DFT results

| crystal | space group | case | theory | κL along the highest-κL direction (BTE, HSE06, 300 K) [W m⁻¹ K⁻¹] | average isotopically pure lattice thermal conductivity at 300 K (BTE, HSE06) [W m⁻¹ K⁻¹] | 4ph share of the total scattering rate of heat-carrying phonons at 300 K (HSE06 phonon BTE) [%] | Λ at κ_cum/κL = 0.5 (HSE06 phonon BTE, 300 K) [nm] | κph(300 K) along a from HSE06 Boltzmann transport calculations [W m⁻¹ K⁻¹] | b-axis lattice thermal conductivity at 300 K (HSE06, phonon BTE) [W m⁻¹ K⁻¹] |
|---|---|---|---|---|---|---|---|---|---|
| HgIn2SnP4 | I-42m | temperature: 300, grain: 50 | HSE06 | 8.68 | 8.78 | 22.3 | 97.5 | 8.68 | 8.68 |